Computed values

amorphous InGaZnO4 (cooled at 3 K/ps), O atom (bonded to 1 In, 1 Ga and 1 Zn; 2.71 Å from the defect) at an O vacancy holding one H (charge -1; as H on metal; the missing O was bonded to 1 In and 2 Ga; nearest metals Ga at 1.6 Å, In at 1.6 Å, Ga at 2.2 Å, In at 3.1 Å and Ga at 3.6 Å) | HSE06 on r2SCAN geometries (remark: such values missed their lab check; a learned potential made the glass; metals trap two of the electrons, and in HSE06 such forms are almost never as stable as charge +1) | ¹⁷O QCC (C_Q): 4.49 MHz